Experiment gives BiI3 (R-3) a band gap of 1.73 eV. r2SCAN meta-GGA gives rhombohedral BiI3 a non-SOC r2SCAN band gap of 2.74 eV.